First-principles data

## hexagonal Hf₃Ti₂Sb₃ (space group P6₃/mcm)
DFT (r2SCAN) results
mean Bader basin volume (Hf): 17.9 Å³
mean Bader basin volume (Ti): 12.1 Å³
mean Bader basin volume (Sb): 27.8 Å³

## monoclinic K₂Ba(NO₂)₄ (space group C2/m)
DFT (r2SCAN) results
mean Bader basin volume (K): 19.7 Å³
mean Bader basin volume (Ba): 24.1 Å³
mean Bader basin volume (N): 10.4 Å³
mean Bader basin volume (O): 15.3 Å³

## Sr3Au2Sb2 (space group C2/m)
r²SCAN+rVV10 results
mean Bader basin volume (Sr): 20.2 Å³
mean Bader basin volume (Au): 30.4 Å³
mean Bader basin volume (Sb): 43.9 Å³

## monoclinic CeCoCr₂O₈ (space group Cm)
r²SCAN+U results
mean Bader basin volume (Ce): 18.7 Å³
mean Bader basin volume (Co): 8.9 Å³
mean Bader basin volume (Cr): 7.5 Å³
mean Bader basin volume (O): 15.4 Å³